Simulation summary

WSCl$_{4}$ in P-1 by HSE06+D3(BJ) (remark: doubtful) → hole effective mass (harmonic mean over directions) 2.954 m₀
Mg2SiO4 in P-3m1 by PBEsol+D3(BJ) → hole effective mass (harmonic mean over directions) 3.402 m₀
SrZnSi$_{2}$O$_{6}$ in R-3 by LDA (remark: doubtful) → hole effective mass (harmonic mean over directions) 1.938 m₀
monoclinic CsScH2P2O8 in P21/c, No. 14 by vdW-DF-C09 (remark: doubtful) → hole effective mass (harmonic mean over directions) 2.977 m₀